- w-AlN, Zr-on-Al substitution complexed with interstitial H (Zr_{Al}–H_{i}), charge 0, Cs symmetry, local vibrational mode: the highest of 3, mainly a stretch of Zr-H: r2SCAN meta-GGA kinetic energy distribution (KED) fraction for the H atom in the defect 0.98, angle between the c axis and the displacement of the defect H atom 75 deg
- β-Ga2O3, Li-on-Ga substitution complexed with a N-on-O substitution (Li_{Ga}–N_{O}), charge +2, at a 3-fold site of O and a 4-fold site of Ga, C1 symmetry, local vibrational mode: the 3rd highest of 3: r2SCAN meta-GGA (remark: may lie within the host's longitudinal optical band) fraction of the mode's kinetic energy on one O atom 1.74 Å from the defect Li atom 0.69, kinetic energy distribution (KED) fraction for the Li atom in the defect 0.11
- ferroelectric orthorhombic HfO2, Si-on-Hf substitution complexed with an O interstitial (Si_{Hf}–O_{i}), charge +2, at a 3-fold site of O, C1 symmetry, local vibrational mode: the highest of 4, an asymmetric O-O-Si stretch: r2SCAN meta-GGA share of the mode's kinetic energy on the defect's O with the shorter distance to its nearest O 0.54, fractional contribution to the kinetic energy of the mode from one oxygen atom located 1.46 Å from the defect oxygen 0.32, kinetic energy distribution (KED) fraction for the Si atom in the defect 0.08, share of the mode's kinetic energy on the defect's O with the longer distance to its nearest O 0.02
- tetragonal SnO, vacant O site complexed with interstitial H (Va_{O}–H_{i}), charge +1, Cs but nearly D2d symmetry, local vibrational mode: the 3rd highest of 3: r2SCAN meta-GGA (remark: the H fills the vacancy; less sure, as it changed much in a smaller cell; may lie within the host's longitudinal optical band) kinetic energy distribution (KED) fraction for the H atom in the defect 0.19, fraction of the mode's kinetic energy on one O atom 2.65 Å from the defect H atom 0.05, fraction of the mode's kinetic energy on one O atom 2.62 Å from the defect H atom 0.05, fractional contribution to the mode's kinetic energy from the larger contributor of 2 oxygen atoms 2.61 Å from the defect's hydrogen 0.04, KE(O)/KE(mode) for O at 2.61 Å from defect H (lower ratio of 2 such atoms) 0.03
- hexagonal GaN, Na-on-Ga substitution (Na_{Ga}), charge -2, C3v symmetry, local vibrational mode: the 2nd highest of 7, mostly of atoms other than the defect's Na: r2SCAN meta-GGA (remark: may lie within the host's longitudinal optical band) proportion of the vibrational mode's kinetic energy carried by an N neighbour 2.19 Å away from the Na of the defect (greatest share of 3 such neighbours) 0.31, KE(N)/KE(mode) for N at 2.19 Å from defect Na (2nd highest ratio of 3 such atoms) 0.23, kinetic energy distribution (KED) fraction for the 3rd most contributing of 3 N atoms located 2.19 Å from the defect Na 0.22
- cubic Y2O3 [Ia-3], Ge-on-Y substitution complexed with a N-on-O substitution (Ge_{Y}–N_{O}), charge +3, C1 symmetry, local vibrational mode: the highest of 2, mainly a stretch of O-N: r2SCAN meta-GGA kinetic energy distribution (KED) fraction for the N atom in the defect 0.52, fraction of the mode's kinetic energy on one O atom 1.37 Å from the defect N atom 0.48, vibration angle of the defect's N atom from a ⟨111⟩ direction 13 deg
- zinc-blende CdTe [F-43m], As on Te's site next to P on Te's site, charge +1, Cs symmetry, local vibrational mode: the 3rd highest of 4: r2SCAN meta-GGA kinetic energy distribution (KED) fraction for the P atom in the defect 0.79, kinetic energy fraction of the mode localized on a Cd neighbor at 2.56 Å from the defect P 0.10, fraction of the mode's kinetic energy on one As atom 2.31 Å from the defect P atom 0.07, vibration angle of the defect's P atom from a ⟨100⟩ direction 12 deg
- zircon (ZrSiO4), P-on-Si substitution complexed with a vacant Zr site (P_{Si}–Va_{Zr}), charge -1, C1 symmetry, local vibrational mode: the 2nd highest of 3 found about its light atoms, mainly a stretch of Si-O, in a phonon gap: r2SCAN meta-GGA kinetic energy distribution (KED) fraction for the O atom in the defect 0.57, kinetic energy fraction of the mode localized on a Si neighbor at 1.71 Å from the defect O 0.26, fractional contribution to the kinetic energy of the mode from one oxygen atom located 1.48 Å from the defect oxygen 0.08, fractional contribution to the mode kinetic energy from a Si atom in the neighbourhood of the defect 0.02, angle between the c axis and the displacement of the defect O atom 55 deg
- rutile GeO2 [P42/mnm], Al on Ge's site next to N on O's site, charge +4, C1 symmetry, local vibrational mode: the 4th highest of 4 found about its light atoms, mainly a stretch of O-Al: r2SCAN meta-GGA (remark: the defect has a further local mode, which wasn't calculated; further local modes may be missing; may lie within the host's longitudinal optical band) fraction of the mode's kinetic energy on one O atom 1.74 Å from the defect Al atom 0.48, kinetic energy distribution (KED) fraction for the Al atom in the defect 0.16, fraction of the mode's kinetic energy on one O atom 1.75 Å from the defect Al atom 0.07
- zinc blende InP, Be-on-In substitution complexed with a N-on-P substitution (Be_{In}–N_{P}), charge +2, Cs symmetry, local vibrational mode: the 8th highest of 9 found about its light atoms, in a phonon gap: r2SCAN meta-GGA kinetic energy fraction of the mode localized on a P neighbor at 1.62 Å from the defect N 0.26, kinetic energy distribution (KED) fraction for the N atom in the defect 0.18, kinetic energy distribution (KED) fraction for the Be atom in the defect 0.10, mode kinetic energy fraction on the larger contributor of 2 nearby In atoms 0.07, fraction of the mode's kinetic energy on a nearby In atom (smaller contribution of 2 such atoms) 0.06, higher of the kinetic energy distribution (KED) fractions for the 2 phosphorus atoms 2.16 Å from the defect's beryllium 0.06
- α-Al2O3 [R-3c], C on Al's site next to La on Al's site, charge -2, C1 symmetry, local vibrational mode: the highest of 2: r2SCAN meta-GGA kinetic energy distribution (KED) fraction for the C atom in the defect 0.53, fraction of the mode's kinetic energy on one O atom 1.41 Å from the defect C atom 0.33, fraction of the mode's kinetic energy on one O atom 1.45 Å from the defect C atom 0.08, angle between the c axis and the displacement of the defect C atom 56 deg
- rock salt MgO, B-on-Mg substitution complexed with a Sc-on-Mg substitution (B_{Mg}–Sc_{Mg}), charge 0, C1 symmetry, local vibrational mode: the highest of 2: r2SCAN meta-GGA kinetic energy distribution (KED) fraction for the B atom in the defect 0.61, fraction of the mode's kinetic energy on one O atom 1.47 Å from the defect B atom 0.27, fraction of the mode's kinetic energy on one O atom 1.50 Å from the defect B atom 0.06, vibration angle of the defect's B atom from a ⟨110⟩ direction 18 deg
- α-Ge, Bi on a lattice site complexed with N on a lattice site (Bi_{Ge}–N_{Ge}), at the measured lattice, charge 0, C3v symmetry, local vibrational mode: the only one, 2-fold degenerate: r2SCAN meta-GGA kinetic energy distribution (KED) fraction for the N atom in the defect 0.92, maximum kinetic energy distribution (KED) fraction among the 3 germanium atoms 1.96 Å from the defect's nitrogen 0.03, 2nd largest fractional contribution to the mode kinetic energy among the 3 Ge neighbours 1.96 Å away from the N of the defect 0.03, squared amplitude of the normalised mass-weighted eigenvector on a Ge atom 1.96 Å from the defect N, 3rd largest of 3 such values 0.03
- zinc blende GaAs [F-43m], Si-on-As substitution complexed with a Te-on-As substitution (Si_{As}–Te_{As}), charge 0, Cs symmetry, local vibrational mode: the 3rd highest of 3, mainly a stretch of Ga-Si: r2SCAN meta-GGA kinetic energy distribution (KED) fraction for the Si atom in the defect 0.77, kinetic energy fraction of the mode localized on a Ga neighbor at 2.37 Å from the defect Si 0.15, kinetic energy fraction of the mode localized on a Ga neighbor at 2.35 Å from the defect Si 0.06, vibration angle of the defect's Si atom from a ⟨110⟩ direction 15 deg
- 4H-SiC, vanadium-on-Si substitution complexed with interstitial H, 4H polytype, charge -1, nearly C3v symmetry, local vibrational mode: the highest of 3, mainly a stretch of V-H: r2SCAN meta-GGA kinetic energy distribution (KED) fraction for the H atom in the defect 0.98, angle between the c axis and the displacement of the defect H atom 2 deg
- zinc blende ZnSe, Li-on-Zn substitution complexed with interstitial H (Li_{Zn}–H_{i}), charge 0, C3v symmetry, local vibrational mode: the 3rd highest of 3, a bend or wag of H across its bond to Se, 2-fold degenerate: r2SCAN meta-GGA (remark: the cell may be too small; less sure, as it changed much with one k-point) kinetic energy distribution (KED) fraction for the H atom in the defect 0.84, kinetic energy distribution (KED) fraction for the Li atom in the defect 0.09, kinetic energy fraction of the mode localized on a Se neighbor at 1.47 Å from the defect H 0.03
- 2H-WS2 [P63/mmc], C on S's site next to C on S's site, 2H polytype, at the measured lattice, charge -2, D3h symmetry, local vibrational mode: the 2nd highest of 5, shared by the defect's C and C, 2-fold degenerate: r2SCAN meta-GGA modal KE fraction on the other defect C 0.54, fraction of the mode's kinetic energy on one of the two C atoms of the defect 0.45
- cubic GaSb, Be-on-Ga substitution complexed with a Te-on-Sb substitution (Be_{Ga}–Te_{Sb}), charge 0, C3v symmetry, local vibrational mode: the highest of 2, 2-fold degenerate: r2SCAN meta-GGA kinetic energy distribution (KED) fraction for the Be atom in the defect 0.96
- 2H-MoS2 [P63/mmc], C on S's site next to C on S's site, 2H polytype, at the measured lattice, charge -1, D3h symmetry, local vibrational mode: the 5th highest of 5, mostly of atoms other than the defect's C and C, in a phonon gap: r2SCAN meta-GGA maximum kinetic energy distribution (KED) fraction among the 3 molybdenum atoms 2.03 Å from the defect's carbon 0.23, 2nd largest fractional contribution to the mode kinetic energy among the 3 Mo neighbours 2.03 Å away from the C of the defect 0.23, squared amplitude of the normalised mass-weighted eigenvector on a Mo atom 2.03 Å from the defect C, 3rd largest of 3 such values 0.22, fraction of the mode's kinetic energy on one of the two C atoms of the defect 0.02, modal KE fraction on the other defect C 0.02
- CuAu-I ordered InGaAs2, Be-on-Ga substitution complexed with a Si-on-In substitution (Be_{Ga}–Si_{In}), In and Ga in alternate (001) planes (the real alloy is mostly random), charge 0, C1 symmetry, local vibrational mode: the 6th highest of 6: r2SCAN meta-GGA kinetic energy distribution (KED) fraction for the Si atom in the defect 0.70, kinetic energy distribution (KED) fraction for the Be atom in the defect 0.12, fractional contribution to the mode's kinetic energy from the larger contributor of 2 arsenic atoms 2.43 Å from the defect's silicon 0.05, KE(As)/KE(mode) for As at 2.43 Å from defect Si (lower ratio of 2 such atoms) 0.04, fractional contribution to the mode's kinetic energy from the larger contributor of 2 arsenic atoms 2.42 Å from the defect's silicon 0.03, KE(As)/KE(mode) for As at 2.42 Å from defect Si (lower ratio of 2 such atoms) 0.03
- monoclinic ZrO2 [P21/c], Si-on-Zr substitution complexed with interstitial F (Si_{Zr}–F_{i}), charge -1, C1 symmetry, local vibrational mode: the 2nd highest of 4, mainly a stretch of O-Si: r2SCAN meta-GGA fraction of the mode's kinetic energy on one O atom 1.59 Å from the defect Si atom 0.47, kinetic energy distribution (KED) fraction for the Si atom in the defect 0.38, fraction of the mode's kinetic energy on one O atom 1.60 Å from the defect Si atom 0.08, kinetic energy distribution (KED) fraction for the F atom in the defect 0.04
- rutile TiO2 [P42/mnm], Ga-on-Ti substitution complexed with interstitial H (Ga_{Ti}–H_{i}), charge 0, C1 symmetry, local vibrational mode: the 2nd highest of 2, a bend or wag of H across its bond to O: r2SCAN meta-GGA (remark: the perfect host has unstable modes in r2SCAN) kinetic energy distribution (KED) fraction for the H atom in the defect 0.94, fraction of the mode's kinetic energy on one O atom 0.98 Å from the defect H atom 0.03, angle between the c axis and the displacement of the defect H atom 84 deg
- 3C-GaP, O-on-P substitution complexed with an O-on-P substitution (O_{P}–O_{P}), charge +2, C2v symmetry, local vibrational mode: the highest of 6 found about its light atoms, shared by the defect's O and O: r2SCAN meta-GGA modal KE fraction on the other defect O 0.44, fraction of the mode's kinetic energy on one of the two O atoms of the defect 0.44, kinetic energy fraction of the mode localized on a Ga neighbor at 1.99 Å from the defect O 0.03, tilt of the oscillation direction away from ⟨111⟩ for the other O atom of the defect complex 13 deg